DFT results

1. InS, sheet: MS2 electron affinity χ 4.29 eV
2. B3 aluminum arsenide, (110) surface plane, 16.2 Å slab: LAK electron affinity χ 4.06 eV; vs experiment: AlAs (zincblende, F-43m): electron affinity = 3.5 eV (298 K)
3. Ga5As3Sb2 (space group No. 8), (010) surface plane, 4.2 Å slab: PBE electron affinity χ 3.81 eV
4. monoclinic hafnium oxide, (001) surface plane, 5.2 Å slab: PBE electron affinity χ 2.70 eV; vs experiment: HfO2 (phase not stated): electron affinity = 2.5 eV
5. Ge5SSe2Te2 (space group No. 8), (010) surface plane, 6.0 Å slab: PBEsol (remark: doubtful: the cell's symmetry or starting geometry may have kept it from a lower structure) electron affinity χ 4.30 eV
6. SnGe (space group P63mc), (10-10) surface, 3.7 Å film, hydrogen-capped: LDA electron affinity χ 3.73 eV
7. LiInO2 (lithium indium oxide) (space group No. 141), (110) surface plane, 4.6 Å slab: rVV10 electron affinity χ 4.22 eV
8. Al2PAs (space group No. 160), (11-20) surface plane, 9.9 Å slab: PBE+D3(BJ) electron affinity χ 4.58 eV
9. zinc-blende AlP (space group F-43m), (110) surface, 7.8 Å film: PBE+D3(BJ) electron affinity χ 4.37 eV
10. LaLuO3 (lanthanum lutetium oxide) (space group No. 156), (11-20) surface plane, 5.6 Å slab: PBE electron affinity χ 1.50 eV
11. Ti2CO2 (space group I-4m2), (100) surface, 8.2 Å film: LDA electron affinity χ 4.30 eV
12. HfSSe, isolated sheet: HSE06 electron affinity χ 4.84 eV